Calculated properties

1. hydrolytic Si–Br bond cleavage by aqueous acid (H3O⁺) in the Si(SiH3)3–Br cluster model of halogen-etched Si, 4 further explicit waters, etchant at 1 mol/L, associative path: PBE0-D3(BJ)/SMD//B3LYP-D4 (remark: this method missed its lab check; probably too high, as the hydronium must stay beside the bond) Gibbs energy of the reactant complex relative to the separated reactants (25 °C) 33.2 kJ/mol, Gibbs energy of the intermediate relative to the separated reactants (adduct, 25 °C) 41.3 kJ/mol, Gibbs energy of the product complex relative to the separated reactants (25 °C) 42.8 kJ/mol
2. gas-phase abstraction Pt(CH3)2(cod) + O → Pt(CH2)(CH3)(cod) + OH, cod: 1,5-cyclooctadiene: ωB97M-V//ωB97X-D3(BJ) (remark: this method missed its lab check on transition metals' reaction enthalpies) reaction enthalpy at 298 K -24.8 kJ/mol, Gibbs energy of reaction at 100 °C and 1 bar -36.2 kJ/mol, Gibbs energy of reaction at 200 °C and 1 bar -39.5 kJ/mol, Gibbs energy of reaction at 300 °C and 1 bar -43.0 kJ/mol, Gibbs energy of reaction at 400 °C and 1 bar -46.4 kJ/mol
3. c-boron nitride, H_i–C_B complex, charge +1, spin 1/2, about C3v symmetry, nucleus: B with 4 N at 1.53 to 1.57 Å, 2.3 Å from the atom with the most spin, mean of 3 alike: r2SCAN on HSE06 geometries (remark: in a test radical the isotropic part was over 25% off the all-electron value) isotropic ¹¹B hyperfine coupling a 20.4 MHz, axial ¹¹B hyperfine coupling b (A∥ = a + 2b) 2.28 MHz
4. a-InZnO (In:Zn = 1:2), O atom (bonded to 3 In and 1 Zn; 2.73 Å from the defect) at an O vacancy holding one H (charge -1; as H on metal; the missing O was bonded to 3 In and 1 Zn; nearest metals In at 2.2 Å, In at 2.2 Å, Zn at 2.3 Å, In at 2.3 Å and In at 3.1 Å): HSE06 on r2SCAN geometries (remark: such values missed their lab check; a learned potential made the glass; it may ionize in a larger cell; metals trap two of the electrons, and in HSE06 such forms are almost never as stable as charge +1) quadrupole coupling C_Q of ¹⁷O -1.83 MHz
5. a-InZnO (In:Zn = 5:1), O atom (bonded to 4 In; 2.74 Å from the defect) at an O vacancy holding one H (charge +1; as H on metal; the missing O was bonded to 3 In and 1 Zn; nearest metals In at 2.1 Å, In at 2.2 Å, In at 2.6 Å, Zn at 3.3 Å and In at 3.4 Å): LAK on r2SCAN geometries (remark: such values missed their lab check; a learned potential made the glass) quadrupole coupling C_Q of ¹⁷O -1.70 MHz
6. gaseous MnBr(CO)3, name: bromotricarbonylmanganese: CCSD(T)//ωB97X-D3(BJ) (remark: not checked against measurements) vertical ionization energy 9.34 eV
7. ferroelectric orthorhombic hafnia, Va_O–Ti_Hf complex, charge -1, spin 1/2, on the O site with 4 Hf at a mean 2.18 Å, about C1 symmetry, nucleus: O with 1 Ti at 2.09 Å and 3 Hf at 2.15 to 2.27 Å, 2.09 Å from the atom with the most spin: r2SCAN on HSE06 geometries (remark: the electron may be partly the host's own) net spin on the atom (in its Voronoi cell) 0.012 electrons
8. free-standing Hf0.5Zr0.5O2 slab (parent phase: monoclinic P21/c, orientation: (010), cation layers: 6), Hf and Zr in alternate planes, with 2 × (O replaced by 2 F) on each face per 27 Å² cell: r2SCAN+rVV10 (remark: not checked against measurements) mean bond length in cation layer 1 (counted from the face with the higher vacuum level) 2.084 Å, mean bond length in cation layer 2 (counted from the face with the higher vacuum level) 2.134 Å, mean bond length in cation layer 3 (counted from the face with the higher vacuum level) 2.132 Å, mean bond length in cation layer 4 (counted from the face with the higher vacuum level) 2.131 Å, mean bond length in cation layer 5 (counted from the face with the higher vacuum level) 2.131 Å, mean bond length in cation layer 6 (counted from the face with the higher vacuum level) 2.113 Å
9. theta-aluminum oxide, Va_Al, on the Al site with 4 O neighbours at a mean 1.77 Å, net spin 1 μB at charge -2 and 0 μB at charge -3: hybrid DFT (HSE06) (remark: an unsure charge correction; from an extrapolated curve; such barriers missed their lab check, and real ones can be far lower) classical capture barrier from the configuration-coordinate curves (hole capture at charge -3) 0.28 eV
10. In2O3 (Ia-3) with Te on 3.12% of the In sites (9.5×10²⁰ cm⁻³), periodic array of neutral dopants, site beside 6 O, at the undoped r2SCAN lattice, site symmetry 3, no spin-orbit coupling: LAK on r2SCAN geometries (remark: not checked against measurements; another form is close in energy, and other methods may prefer it; one dopant per cell can't show mixed charge states) number of free electrons per dopant 1
11. wurtzite aluminum nitride (P63mc, No. 186), H_i–Sc_Al complex, charge 0, spin 1/2, about Cs symmetry, nucleus: Sc with 1 H at 2.03 Å and 4 N at 2.05 to 2.11 Å, part of the defect, 2.03 Å from the atom with the most spin: hybrid DFT (HSE06) (remark: transition-metal guests' couplings missed their lab check; this charge is never the stable one) principal ⁴⁵Sc hyperfine value (smallest in size) 7.42 MHz, principal ⁴⁵Sc hyperfine value (middle in size) -29.0 MHz, principal ⁴⁵Sc hyperfine value (largest in size) -29.4 MHz, core-polarization part of the isotropic ⁴⁵Sc hyperfine coupling -4.35 MHz
12. bare tetragonal SrTiO3(001), TiO2-ended, ordered monolayer of the carboxylic acid C9H18O2 (R-COOH → RCOO* + H*, R = octyl, H* on a surface anion): r2SCAN+rVV10 on rev-vdW-DF2 geometries (remark: this kind of calculation missed its lab check) packing density with the lowest energy per molecule (out of 3.3 and 4.95) 3.30 molecules/nm²
13. a-GaZnO (Ga:Zn = 2:1), Ga atom (bonded to 4 O; 2.86 Å from the defect) at interstitial H (charge -1; as a hydroxyl; nearest metals Ga at 2.4 Å, Zn at 2.5 Å, Ga at 2.7 Å, Zn at 2.8 Å and Ga at 2.9 Å): LAK on r2SCAN geometries (remark: such values missed their lab check; a learned potential made the glass; metals trap two of the electrons; includes a lasting rearrangement of the glass) quadrupole coupling C_Q of ⁷¹Ga 13.2 MHz
14. SiO2 on a 4H-SiC(1-100) substrate, O vacancy (charge +2; 4.6 Å into the amorphous SiO2 from the interface; nearest its centre are O at 2.5 Å, O at 2.8 Å and Si at 3.2 Å) in a stack: PBEsol on HSE06 geometries (remark: atoms' shifts narrowly missed their lab check; one small model of the interface; atoms move off their sites) initial-state O 1s binding-energy shift caused by the defect (one atom 3.8 Å from the defect's centre) 0.97 eV, initial-state O 1s binding-energy shift caused by the defect (one atom 3.9 Å from the defect's centre, the 3rd highest in value of 3 sorts there) 0.53 eV, initial-state O 1s binding-energy shift caused by the defect (one atom 3.9 Å from the defect's centre, the 2nd highest in value of 3 sorts there) 0.74 eV, initial-state O 1s binding-energy shift caused by the defect (one atom 3.9 Å from the defect's centre, the highest in value of 3 sorts there) 0.90 eV, initial-state Si 2p binding-energy shift caused by the defect (one atom 3.9 Å from the defect's centre) 1.17 eV
15. pristine (110) face of NiAl, ordered monolayer of the phosphonic acid C18H39O3P (R-PO(OH)2 → RPO3H* + ½ H2, R = octadecyl), 3.46 molecules per nm², 2 per cell: rev-vdW-DF2 (remark: not checked against measurements) reaction energy per molecule (from the uncoated surface and the gas, negative if favourable) -3.61 eV, reaction energy per area (from the uncoated surface and the gas, negative if favourable) -12.5 eV/nm², work function of the uncoated surface 4.93 eV
16. iridium monosilicide (IrSi) (Pnma, No. 62), vacancy-assisted Cd migration, on Si's site, paired with a vacancy of Si, axes b < a < c, rich limits set by the pure elements or spontaneous vacancies, ignoring other compounds: PBEsol on r2SCAN geometries (remark: the same calculation in r2SCAN missed its lab check; an upper bound; diffusion in real samples may be far faster) activation energy of diffusion with equilibrium vacancies (Ir-rich) 3.20 eV, activation energy of diffusion with equilibrium vacancies (Si-rich) 4.66 eV